Calculated properties

| formula | symmetry | theory | remark | magnetization M [μB per atom] |
|---|---|---|---|---|
| YbVO4 | I41/amd | DFT-PBE | - | 0.17 |
| YbAs | Fm-3m | rev-vdW-DF2 | - | 0.00 |
| VAu2 | Cmcm | vdW-DF2 | in its own antiferromagnetic order | 0.00 |
| CeOs4P12 | Im-3 | rVV10 | - | 0.00 |